Computed values

Task: estimate the DFT (PBE) result for NaFeMnO4 (Imma) (+1.5% uniaxial strain along [001], other dimensions held).
Answer: nearest-neighbor distance averaged over all atoms 1.985 Å, shortest Na–neighbor distance in the first coordination shell 2.167 Å and longest Na–X distance (X = first-shell neighbor) 2.193 Å